Simulation summary

According to MS1, a neutral missing Y atom in Mg3Y3PtPd2 [P31m] (54-atom supercell) has a D(E) averaged from about 0.4 eV below to about 0.4 eV above EF of 0.653 states/eV per atom.
According to DFT-PBEsol, a neutral missing Tl atom in Cs4TlBi3 [Pmm2] (32-atom supercell) has a D(E) averaged from about 0.4 eV below to about 0.4 eV above EF of 0.501 states/eV per atom.
At the r2SCAN+rVV10 level, Si substituting for Al in Ni4Al [C2/m] (1 in 6) shows a D(E) averaged from about 0.4 eV below to about 0.4 eV above EF of 1.237 states/eV per atom.
According to r2SCAN+rVV10, a neutral Hf vacancy (site 3 of 3) in Hf10Ge7 [P-31m] (34-atom cell) has a D(E) averaged from about 0.4 eV below to about 0.4 eV above EF of 0.528 states/eV per atom.
At the DFT (LDA) level, MnSn2SbO8 [Cmmm] shows a D(E) averaged from about 0.4 eV below to about 0.4 eV above EF of 0.155 states/eV per atom, a spin polarisation in the vicinity of the Fermi level of 89.54 % and a largest single-site spin moment (m_max) of 3.547 μB.
According to DFT-r2SCAN, a substitutional vanadium impurity at the Nb site in β-W-type Nb3In (substitution level 1/24) has a D(E) averaged from about 0.4 eV below to about 0.4 eV above EF of 1.260 states/eV per atom.
According to DFT-PBEsol, SrPt2Si [P3_212] has a D(E) averaged from about 0.4 eV below to about 0.4 eV above EF of 0.389 states/eV per atom.
At the DFT-HSE06 level, IrPt23Ag8 [P4/mmm] shows a D(E) averaged from about 0.4 eV below to about 0.4 eV above EF of 0.605 states/eV per atom.
According to DFT-HSE06, a substitutional Mn impurity at the Fe site in Fe2Pd5 [P-1] (substitution level 1/8) (remark: doubtful: the cells may be in different spin or electronic states, so their differences needn't come from the stated change) has a D(E) averaged from about 0.4 eV below to about 0.4 eV above EF of 0.350 states/eV per atom, a spin polarisation in the vicinity of the Fermi level of -42.07 %, a total magnetization of the cell of 33.49 μB and a largest single-site spin moment (m_max) of 4.420 μB.
According to DFT-r2SCAN, a substitutional Cu impurity at the Ni site in L21 ScNi2Al (substitution level 1/16) has a D(E) averaged from about 0.4 eV below to about 0.4 eV above EF of 0.586 states/eV per atom.
At the DFT-PBEsol level, Zr4GaN3 [P6_3/mmc] shows a D(E) averaged from about 0.4 eV below to about 0.4 eV above EF of 0.265 states/eV per atom.
According to rVV10, neutral Li in an interstitial position in Hf2Pt3Se5Te5 [P1] (30-atom supercell) has a D(E) averaged from about 0.4 eV below to about 0.4 eV above EF of 0.374 states/eV per atom.
At the DFT-HSE06 level, Y7Au2Te2 [Imm2] shows a D(E) averaged from about 0.4 eV below to about 0.4 eV above EF of 0.670 states/eV per atom.
According to r2SCAN+SOC, a neutral missing Pd atom (site 1 of 4) in PtPd9Au2 [P4/mmm] (24-atom supercell) has a D(E) averaged from about 0.4 eV below to about 0.4 eV above EF of 1.305 states/eV per atom.
According to vdW-DF2, Rh2Pt4In5Sn3 [Pm] has a D(E) averaged from about 0.4 eV below to about 0.4 eV above EF of 0.460 states/eV per atom.
At the DFT-HSE06 level, a substitutional Hf impurity at the Sc site (next to 10 Cu and 8 Ni) in Sc2Ni5Cu5 [Pmmm] (substitution level 1/4) shows a D(E) averaged from about 0.4 eV below to about 0.4 eV above EF of 0.437 states/eV per atom.